Crystal & Space group & Theory & ρ(300 K) for 8 nm × 8 nm wire from r2SCAN [uOhm cm] \\
\hline
CaSiH & Cmcm & DFT-r2SCAN & 26.7 \\
ScTi$_2$B$_4$C & R-3m & DFT-r2SCAN & 25.5 \\
KPtP & P2$_1$3 & DFT-r2SCAN & 65.5 \\
Y$_2$InH$_2$ & I4/mmm & DFT-r2SCAN & 34.0 \\
HfTiTcB$_2$ & Pmc2$_1$ & DFT-r2SCAN & 18.0 \\
ThPt & Cmcm & DFT-r2SCAN & 24.8 \\
Li$_2$PdAu & P4/mmm & DFT-r2SCAN & 15.7 \\
Pt2TlSb & P-6m2 & DFT-r2SCAN & 18.0 \\
Na3BaSrN & R3m & DFT-r2SCAN & 19.7 \\
Zr$_2$Ge$_2$SbTe & P4mm & DFT-r2SCAN & 52.8 \\
LaNi$_2$ZnAl$_4$ & Immm & DFT-r2SCAN & 27.2 \\
Ti$_2$Tc & I4/mmm & DFT-r2SCAN & 53.7 \\
NaYTl$_2$ & Fm-3m & DFT-r2SCAN & 29.0 \\
LiMg2Pd2Sb2 & P-4m2 & DFT-r2SCAN & 39.6 \\
CaGaGe & P6$_3$/mmc & DFT-r2SCAN & 99.9 \\
ScAgAu$_3$ & Cm & DFT-r2SCAN & 26.8 \\
CsPd$_2$Sb$_2$ & C2/m & DFT-r2SCAN & 46.3 \\
CrB-type NiB & - & DFT-r2SCAN & 20.9 \\
Li$_2$PdPt & R-3m & DFT-r2SCAN & 8.1 \\
Zr2N & I41/amd & DFT-r2SCAN & 67.6 \\
SrCaN & R3m & DFT-r2SCAN & 27.0 \\
perovskite CaNiH$_3$ & - & DFT-r2SCAN & 5.9 \\
C49 TiSi$_2$ & Cmcm & DFT-r2SCAN & 32.0 \\
LaIrSi$_3$ & I4mm & DFT-r2SCAN & 44.8 \\